Simulation summary

RhAl (rhodium aluminide) (space group Pm-3m), Ir diffusion by exchange with a vacancy, starting from Ir on Al's site and a vacancy of Al, whose lowest pair has Ir moved to Rh's site, rich limits set by the pure elements or spontaneous vacancies, ignoring other compounds / PBEsol on r2SCAN geometries (remark: the same calculation in r2SCAN missed its lab check; an upper bound; diffusion in real samples may be far faster) / activation energy of diffusion with equilibrium vacancies (Rh-rich) 2.06 eV / activation energy of diffusion with equilibrium vacancies (Al-rich) 3.99 eV
As vacancy near the interface of Al0.25Ga0.75As strained in-plane to the GaAs(001) lattice, 0.7 Å into the GaAs from interface 1, at a site bonded to 4 Ga, Fermi level at the VBM of GaAs, against grey As / HISS (remark: one site in one model; the defect moves or rebonds away from this site; not converged with the cell's size; not checked against measurements) / formation energy (charge -2) 6.54 eV / formation energy (charge -3) 7.36 eV
the aqueous cleavage of the Si-N bond of SiF3-NHSiH3 (a cluster model of silicon nitride) by H3PO4, no further explicit waters, etchant at 1 mol/L, associative path / r2SCAN-D4/SMD//B3LYP-D4 (remark: this method missed its lab check) / Gibbs energy of the reactant complex relative to the separated reactants (25 °C) 19.9 kJ/mol / Gibbs energy of the first intermediate relative to the separated reactants (adduct, 25 °C) 17.1 kJ/mol / Gibbs energy of the second transition state relative to the separated reactants (H transfer, 25 °C) 20.3 kJ/mol / Gibbs energy of the second intermediate relative to the separated reactants (adduct, 25 °C) -15.9 kJ/mol / Gibbs energy of the third transition state relative to the separated reactants (Si-N breaks and H transfer, 25 °C) 18.5 kJ/mol / Gibbs energy of the product complex relative to the separated reactants (25 °C) -30.7 kJ/mol
corundum (alumina), Ga_Al-Mg_Al pair, charge 0, spin 1/2, about C1 symmetry / r2SCAN on HSE06 geometries / net spin on all the Al atoms -0.01 electrons / net spin on all the Ga atoms 0.00 electrons / net spin on all the Mg atoms 0.00 electrons / net spin on all the O atoms 1.02 electrons
aminated monoclinic HfO2(001), with 3.8 bridging NH2 and 3.8 bridging OH per nm², C atom (in C4F5; bonded to 2 C and F) of reacted hexafluorobutadiene (split into C4F5 (on O) and F (on Hf)), coverage 0.95 per nm² / r2SCAN ΔSCF on r2SCAN+rVV10 geometries (remark: not checked against measurements; the surface is metastable, as it has a lower form; other products may be lower) / core-level C 1s binding-energy shift (relative to C bonded to 2 C and F in gaseous C4F6) -2.34 eV / initial-state part of the C 1s shift (relative to C bonded to 2 C and F in gaseous C4F6) -1.20 eV / final-state (screening) part of the C 1s shift (relative to C bonded to 2 C and F in gaseous C4F6) -1.14 eV
otherwise hydrogen-terminated 4H-SiC(0001) surface with steps one bilayer high, reaction GeH4(g) → GeH3* + H* (dissociative adsorption) at two neighbouring atoms of a step's edge (bare C and bare C), 2.62 nm² cell / r2SCAN+rVV10 (remark: not checked against measurements) / adsorption energy before reaction (negative if bound) -0.22 eV / reaction energy (from the separated reactants to the product) -3.59 eV
interstitial H near SiO2 on the (0001)/(000-1) faces of 4H-SiC, model 3, 4.7 Å into the 4H-SiC from interface 2, the C face, (000-1), of 4H-SiC against SiO2, bonded to 1 C at charge +1, bonded to 3 Si at charge -1 / r2SCAN (remark: one site in one model; shallow levels aren't counted) / stable charge with the Fermi level at the VBM of 4H-SiC 1 e / stable charge with the Fermi level at the CBM of 4H-SiC -1 e
amorphous mixed oxide of indium, gallium and zinc in the atomic proportions 1:2:1, O atom (bonded to 3 In; to 3 In and 1 Zn without the defect; 3.51 Å from the defect) at an O vacancy holding one H (charge +1; as H on metal; the missing O was bonded to 2 Ga and 1 Zn; nearest metals Ga at 1.7 Å, Zn at 2.2 Å, Ga at 2.9 Å, Ga at 3.0 Å and Zn at 3.3 Å) / LAK on r2SCAN geometries (remark: such values missed their lab check; a learned potential made the glass; includes a lasting rearrangement of the glass) / quadrupole coupling C_Q of ¹⁷O 3.68 MHz
the reactant complex of the gas-phase abstraction Sc(Me-amd)Cp2 + CH3 → Sc(CH3NC(CH2)NCH3)Cp2 + CH4, doublet; Me-amd: N,N'-dimethylacetamidinate / PBE0-D3(BJ)//ωB97X-D3(BJ) (remark: not checked against measurements) / enthalpy at 298 K relative to the separated reactants -6.0 kJ/mol
hydroxylated bixbyite Y2O3(111), with 3.1 bridging OH per nm², after adsorbing 1.0 HCl per nm², reaction HCl(g) → HCl(surface, split or whole), 1.94 nm² cell / HSE06//r2SCAN+rVV10 (remark: not checked against measurements; a rebuilt layer, which a real surface needn't reach) / mean reaction energy (from zero up to this coverage) -2.45 eV / mean reaction energy (from 0.5 per nm² up to this coverage) -2.23 eV
O3 adsorbed on fluorinated wurtzite ZnO(0001), with 5.6 bridging F per nm², coverage 0.92 per nm², intact / r2SCAN+rVV10 (remark: not checked against measurements; the gap nearly closes, so it's sensitive to the cell and method; the slab has an unscreened polarization field; a bond of the surface opens) / adsorption energy (negative if bound) -1.14 eV
a-InZnO (In:Zn = 1:5), Zn atom (bonded to 4 O; 3.32 Å from the defect) at an O vacancy (charge 0; the missing O was bonded to 1 In and 3 Zn; nearest metals Zn at 1.6 Å, Zn at 2.1 Å, Zn at 2.3 Å, In at 2.6 Å and Zn at 3.3 Å) / r2SCAN (remark: not checked against measurements; a learned potential made the glass; with the core hole its sign may differ) / initial-state Zn 1s binding-energy shift (relative to its element's mean in the defect-free film) 0.16 eV / initial-state Zn 1s binding-energy shift (relative to the same atom without the defect) 0.01 eV